freestanding (111)-oriented HfO2 thin film 5 cation layers thick, cut from the ferroelectric orthorhombic Pca2_1 phase, polar axis c, in-plane lattice relaxed, with areas as cut, with 1 × (OH⁻ added on the positive face and H⁺ added on the negative face) per 45 Å² cell
functional: r2SCAN+rVV10
remark: not checked against measurements
surface energy (mean of both faces, relative to the crystal and free H2O at 0 K): 1.21 J/m2
energy relative to the bulk monoclinic (P21/c) phase and free H2O at 0 K: 383.8 meV per cation
energy of the crystal that it was cut from relative to the bulk monoclinic (P21/c) phase: 44.8 meV per cation
energy change from the bare film (per pair of charges put on the faces, taking up H2O, negative if favorable): -2.905 eV

freestanding Hf0.5Zr0.5O2 membrane with (110) faces and 12 cation layers, derived from the tetragonal P42/nmc polymorph, orientation given in the axes of a 3.6 × 3.6 × 5.2 Å cell, Hf planes alternating with Zr planes, both faces clean
functional: r2SCAN+rVV10
remark: not checked against measurements; it may have no barrier to the lower form; only metastable
surface energy (mean of both faces): 1.99 J/m2
energy relative to the bulk monoclinic (P21/c) phase: 366.0 meV per cation
energy above the lowest structure found for this film: 53 meV per cation
magnitude of the difference between its faces' vacuum levels: 0.20 eV

M-phase (P21/c) ZrO2 (010) film with 6 layers of metal ions and vacuum on both sides, H2O uptake: 2 per 27 Å² per face
functional: one-shot HSE06 on r2SCAN+rVV10 orbitals and geometries
remark: the same calculation in r2SCAN+rVV10 missed its lab check
surface energy (mean of both faces, relative to the crystal and free H2O at 0 K): -0.07 J/m2
energy change from the bare film (per H2O taken up, negative if favorable): -1.144 eV